With LDA, we obtain for NiAl₅ (space group P-3m1) (remark: doubtful: it includes the strain energy of another functional's geometry) a heat of formation of -0.2 eV per atom. With LDA, we obtain for theta-Al₂O₃ a heat of formation of -3.3 eV per atom. Experiment gives Al2O3 (α, R-3c) a formation enthalpy of -1669.8 kJ/mol (298 K). With GGA-PBEsol, we obtain for RbNbAsO₅Cl (space group P4/nmm) a heat of formation of -2.0 eV per atom. With r²SCAN+rVV10, we obtain for MgTaIr₂ (space group P4/mmm) (remark: doubtful: it includes the strain energy of another functional's geometry) a heat of formation of -0.6 eV per atom. Calculations on PdNiSn₄ (space group P2₁/c) with GGA-PBEsol yield a heat of formation of -0.2 eV per atom. Calculations on In₄SiGeS₁₀ (space group P1) with r²SCAN yield a heat of formation of -0.6 eV per atom. With HSE, we obtain for AuCuGe₄P₄ (space group P2/c) (remark: doubtful: it includes the strain energy of another functional's geometry) a heat of formation of 0.2 eV per atom. Calculations on BeHgS2 (space group Pmn21) with vdW-DF3-opt1 (remark: doubtful: it includes the strain energy of another functional's geometry) yield a heat of formation of -0.7 eV per atom.